DFT results

RPBE//r2SCAN+rVV10 predicts that the reaction Si3H8(g) + H* → SiH3* + Si2H6(g) (exchange with a surface group; the two bonds swap partners) at a surface Ge atom on Ge(110) surface covered with adsorbed hydrogen (1.36 nm² cell) (remark: not checked against measurements) has an E$_{ads}$ of the unreacted molecule (negative = bound) of 0.23 eV, an energy change on going from the separated reactants to the separated products of -0.04 eV, an energy of reaction from isolated reactants to adsorbed products, before any product desorbs of 0.14 eV and an energy cost of desorbing the gaseous product from the surface of -0.19 eV. r2SCAN gives diffusion of interstitial nitrogen in cubic aluminium (Al) (Fm$\bar{3}$m, cubic) (at the highest saddle for diffusion in three dimensions, N next to 4 Al) (remark: rough, from a coarse k-mesh) a defect relaxation volume of 7.8 Å3. rev-vdW-DF2 predicts that an ordered monolayer of the thiol C8H18S (R-SH → RS* + ½ H2, R = octyl) on pristine (110) facet of Mo (3.58 molecules per nm², 1 per cell) (remark: this kind of calculation missed its lab check; such changes were mostly too negative) has a ΔWF upon coating of -1.60 eV. transition-state theory on HSE06-D3(BJ)//r2SCAN+rVV10 predicts that the reaction Ru(tmm)(CO)3 → Ru(tmm)(CO)2* + CO (Ru(tmm)(CO)3 = tricarbonyl(trimethylenemethane)ruthenium) at a full inhibitor layer of acetylacetone (enol) (bound by Hacac + OH* → C5H7O2* + H2O; 3.3 per nm²), less one molecule per cell, on amorphous HfO$_{2}$ with 6.7×10¹⁴ OH/cm² (1.19 nm² cell, gas at 10 Pa) (remark: not checked against measurements; from a constrained structure, not a true saddle; one patch of a glass that a learned potential made; with estimated vibrations) has a log10 k$_{fwd}$ (k$_{fwd}$ in s⁻¹, adsorbed reactant) at 250 °C of -9.8. optB88-vdW//rev-vdW-DF2 gives the surface reaction CH$_{3}$OH* → CH$_{3}$O* + H* on the Si-terminated IrSi(011) surface (axes b < a < c) (remark: the same calculation in rev-vdW-DF2 missed its lab check) a forward activation barrier from the adsorbed reactant of 0.23 eV and an energy of the activated complex relative to the reactant in the gas phase of -0.72 eV. HSE06 on r2SCAN geometries predicts that an O atom (bonded to 1 In and 2 Ga; 2.77 Å from the defect) at an O vacancy (charge +2; the missing O was bonded to 1 In, 2 Ga and 1 Zn; nearest metals Ga at 2.1 Å, Ga at 2.2 Å, In at 2.5 Å, Zn at 2.8 Å and Ga at 3.7 Å) in amorphous InGaZnO4 of low density (5.53 g/cm³) (remark: such values missed their lab check; a learned potential made the glass) has a ¹⁷O quadrupolar coupling constant C_Q of 5.61 MHz. transition-state theory on optB88-vdW//r2SCAN+rVV10 predicts that the reaction [C5HF6O2]* + MoCl5 → Cl* + [C5HF6O2]MoCl4 at a full inhibitor layer of hexafluoroacetylacetone (enol) (bound by Hhfac + NH2* → C5HO2F6* + NH3; 1.7 per nm²), less one molecule per cell, on amorphous Si$_{3}$N$_{4}$ with 4.3 NH$_{2}$ and 4.3 NH per 100 Å² of surface (1.16 nm² cell, gas at 10 Pa) (remark: not checked against measurements; a higher saddle may lie on the way; its edge-sharing tetrahedra may be unusually reactive; one patch of a glass that a learned potential made; other bonds change too; the slab has a lower form; with estimated vibrations) has a log10 k$_{fwd}$ (k$_{fwd}$ in s⁻¹, adsorbed reactant) at 400 °C of -2.6. r2SCAN+rVV10 gives one Ga atom on unsupported monolayer h-BN with one missing N atom (where it lands from above) a Ga Bader charge of 0.27 e, a Hirshfeld spin population of Ga, N↑ − N↓ of 0.00 μ_B, a total spin moment M$_{tot}$ of 0 μ_B and a shortest gallium–boron distance of 2.11 angstrom. PBE0-D3(BJ) gives the gas-phase reaction TaCl3(OH)2 → TaCl2(OH)2 + Cl an initial-state Ta-Cl bond length for the ligand that is lost of 2.375 angstrom, a total Wiberg-Mayer bond order to the dissociating ligand of 0.79, a relaxed force constant of the bond that breaks of 169 N/m, an atoms-in-molecules (AIM) charge on the leaving ligand in the reactant of -0.63 e and a vertical bond dissociation energy, electronic energy only of 483 kJ/mol. rev-vdW-DF2 predicts that adsorbed layer of N atoms on Al/Ir-terminated IrAl(110) (1.02 nm² cell) (remark: not checked against measurements) has an integral formation energy per adsorbate at 1.0 nm⁻², referred to gaseous N$_{2}$ of 0.06 eV and an integral formation energy per adsorbate at 3.9 nm⁻², referred to gaseous N$_{2}$ of 0.15 eV. rev-vdW-DF2 gives AlBr$_{2}$* on γ-TiAl(110) with Al termination a q$_{ads}$ (Bader) of -0.79 e, a ΔΦ$_{ads}$ at an area of 1.37 nm² per adsorbate of 0.30 eV and a maximum harmonic vibrational wavenumber of the adsorbate of 342 cm^-1. r2SCAN gives wurtzite GaN alloyed with Be and Si at 12.5% and 12.5% of the cation sites, respectively (stress-free, one quasi-random Ga36Be6Si6N48 cell) (remark: not checked against measurements) a unit-cell dimension a of 3.111 angstrom and a cell parameter c of 5.068 angstrom.